First-principles data

N at the Cu(001)/TiN(001) coincidence interface, 0.83 nm² of interface per solute atom, surface cell ratio 13:9, relative rotation 33.7°, residual TiN strain 1.5% / 1.5% | DFT (r2SCAN) (remark: not checked against measurements; an idealized interface, with no sites tried inside the TiN) | E_seg^FS, interstitial solute from bulk Cu to the TiN fracture surface (negative = bound): -1.04 eV